Simulation summary

Task: estimate the r2SCAN meta-GGA result for In on Hf's site next to N on O's site in monoclinic HfO2 in P21/c (charge +4, at a 3-fold site of O, C1 symmetry) (remark: the structure may be metastable in r2SCAN).
Answer: mean distance from N to 2 O neighbours (for the defect's N) 1.268 Å and net spin moment 0 μB